Simulation summary

Crystal & Space group & Case & Functional & Conduction band minimum below the vacuum level [eV] \\
\hline
PtSe$_2$Br$_2$ & C2/m, no. 12 & 2D sheet, 3 ML & r2SCAN+rVV10 & 5.3 \\
ZrS$_2$Br$_2$ & - & 2D sheet & DFT-PBEsol & 4.6 \\
Ag2HgSiS3Se & Cm & (010) surface, 7.9 Å film & WC & 4.3 \\
scheelite-type MoCaO$_4$ & I4$_1$/a, no. 88 & (1 0 1) surface, 9.5 Å thin film & HISS & 1.8 \\
Al3PAsSb & C2221 & (110) surface, 11.0 Å film & DFT-PBEsol & 4.4 \\
GaBr$_2$ & - & (001) slab, ca. 10 Å thick & DFT-HSE06 & 3.3 \\
TiBr$_2$ & - & 2D sheet & TASK & 3.9 \\
GaInPSb & Pmm2, no. 25 & (1 0 0) surface, 10.5 Å thin film & DFT-HSE06 & 3.8 \\
CrCu$_2$S$_4$ & I$\bar{4}$2m, no. 121 & 2D sheet, 1-layer slab & rVV10 & 5.2 \\
ThNa$_2$F$_6$ & P$\bar{3}$1m, no. 162 & (11$\bar{2}$0) surface, 8.4 Å thin film & DFT-r2SCAN & 1.6 \\
Zn$_4$CdTe$_5$ & I$\bar{4}$, no. 82 & (1 0 0) surface, 9.7 Å thin film & DFT-PBEsol & 3.9 \\
SnSeS & - & 2D sheet & DFT-r2SCAN & 5.3 \\